DFT results

Q: What does PET-OMat-S (machine-learned potential) give for tetragonal Mg2LaAg2 (I4/mmm)?
A: The bulk modulus is 52 GPa.

Task: estimate the GGA-PBEsol result for monoclinic PbTi4O9 (C2).
Answer: bulk modulus 78 GPa

Q: What does r2SCAN meta-GGA give for Ti3Ga (Pm-3n)?
A: The bulk modulus is 124 GPa.

Q: What does SevenNet-l3i5 (machine-learned potential) give for LuTlSSe (P-6m2)?
A: The bulk modulus is 43 GPa.

Task: estimate the PET-OMat-S (machine-learned potential) result for tetragonal HfTeH2 (I4mm).
Answer: bulk modulus 80 GPa

Q: What does PET-OMAD-S (machine-learned potential) give for TaMn (Pm-3m)?
A: The bulk modulus is 237 GPa.

Task: estimate the GGA-PBEsol result for orthorhombic HfTa3C4 (Cmmm).
Answer: bulk modulus 321 GPa

Q: What does GGA-PBEsol give for TiIr3O8 (R-3)?
A: The bulk modulus is 307 GPa.

Task: estimate the r2SCAN meta-GGA result for CsAgLi2Sn2S4 (Cm).
Answer: bulk modulus 10 GPa

Q: What does GGA-PBEsol give for monoclinic Ti3Mo2WB6 (C2)?
A: The bulk modulus is 286 GPa.

Task: estimate the GGA-PBEsol result for HfSiGe2O8 (Cmm2).
Answer: bulk modulus 237 GPa

Q: What does GGA-PBEsol give for tetragonal ScZn2Ge (P4/mmm)?
A: The bulk modulus is 92 GPa.